PtCaF6 (R-3, no. 148) by DFT-r2SCAN -> cohesive energy per atom with spin-orbit coupling (SOC) 4.17 eV atom⁻¹
NaCrHfS4 (P2/m) by DFT-r2SCAN -> cohesive energy per atom with spin-orbit coupling (SOC) 4.70 eV atom⁻¹
PtK2Cl3F (Amm2, no. 38) by r2SCAN+rVV10 -> cohesive energy per atom with spin-orbit coupling (SOC) 3.52 eV atom⁻¹
Ru3Ni3Ta2 (Pmmm, no. 47) by DFT-r2SCAN -> cohesive energy per atom with spin-orbit coupling (SOC) 6.18 eV atom⁻¹